Calculated properties

compound	symmetry	theory	result
HfZr$_{2}$S$_{2}$Se$_{4}$	P3m1, No. 156	rev-vdW-DF2	bulk modulus 35 GPa
In3BP4	R3m	GFN1-xTB (tight binding)	elastic constant C11 69.09 GPa; elastic constant C12 82.04 GPa; elastic constant C13 58.98 GPa; elastic constant C33 146.3 GPa; elastic constant C44 23.13 GPa